Q: What does PBE+U give for Li2MnNiO4 (space group Imma)?
A: The magnetic moment is 0.12 μB per atom.

Q: What does DFT (r2SCAN) give for Hf1 O6 Pb2 Ru1 (space group I4/m)?
A: The magnetic moment is 0.20 μB per atom.

Task: estimate the DFT-PBE result for iron selenide (space group Fm-3m) (at 3 gigapascals).
Answer: magnetic moment 1.39 μB per atom

Q: What does DFT-PBE give for Ge3 Mo2 Ni6 (space group Pmmn)?
A: The magnetic moment is 0.00 μB per atom.

Task: estimate the PBE+U result for Na2CoS2O6 (space group C2/m).
Answer: magnetic moment 0.00 μB per atom

Task: estimate the DFT-PBE result for Y166 (space group P6/mmm).
Answer: magnetic moment 0.99 μB per atom

Q: What does DFT-PBE give for La3FeAl2O9 (space group P4/mmm) (at 8 GPa) (remark: doubtful: the k-mesh, or the interpolation on it, may be too coarse)?
A: The magnetic moment is 0.16 μB per atom.

Task: estimate the PBE+U result for Cr8 Li1 O13 (space group R-3).
Answer: magnetic moment 1.04 μB per atom

Task: estimate the DFT (r2SCAN) result for Fe1 O6 Sb1 Ti1 (space group P4_2nm).
Answer: magnetic moment 0.00 μB per atom

Q: What does r2SCAN+rVV10 give for Cr1 Ge2 Mn1 (space group Fm-3m)?
A: The magnetic moment is 0.72 μB per atom.

Task: estimate the MS2 result for SrBeTiPb2 (space group P4/nmm) (+1.5% biaxial strain in the (001) plane) (remark: doubtful).
Answer: magnetic moment 0.36 μB per atom

Task: estimate the PW91 result for Cu3 Ir3 V2 (space group P-4m2) (at 5 gigapascals).
Answer: magnetic moment 0.12 μB per atom

Task: estimate the r2SCAN+rVV10 result for Fe1 Ni2 Pt2 (space group Imm2).
Answer: magnetic moment 1.06 μB per atom

Q: What does PW91 give for Fe6 Mn1 Pt1 (space group Cmmm) (at 1.5 gigapascals)?
A: The magnetic moment is 2.23 μB per atom.

Task: estimate the optB88-vdW result for manganese phosphorus trisulfide (space group C2/m).
Answer: magnetic moment 0.00 μB per atom

Q: What does optB88-vdW give for Mg4 N4 V1 (space group P-43m)?
A: The magnetic moment is 0.11 μB per atom.

Task: estimate the PBE+U result for K2MnNiF6 (space group R3m).
Answer: magnetic moment 0.20 μB per atom

Task: estimate the DFT (r2SCAN) result for Al1 La2 Mn1 O6 (space group R-3).
Answer: magnetic moment 0.40 μB per atom

Task: estimate the DFT (r2SCAN) result for an atomically thin sheet of Br4 Ni1 Sn1.
Answer: magnetic moment 0.33 μB per atom

Task: estimate the DFT-PBE result for Ca3Mn2Zn2As4 (space group C2/m).
Answer: magnetic moment 0.00 μB per atom

Task: estimate the DFT-PBEsol result for Ce3 Hg1 (space group I4/mmm).
Answer: magnetic moment 0.29 μB per atom

Q: What does DFT (LDA) give for Co2 Fe1 Ni1 (space group P4/mmm)?
A: The magnetic moment is 1.42 μB per atom.

Q: What does PBE+U give for VO (space group R-3m) (-0.5% uniaxial strain along [0001])?
A: The magnetic moment is 0.00 μB per atom.

Task: estimate the PW91 result for NiCu (space group P4/mmm) (on the lattice of AuCu) (remark: doubtful: it relaxed to a cell whose proportions differ from the given one's by over 8%).
Answer: magnetic moment 0.19 μB per atom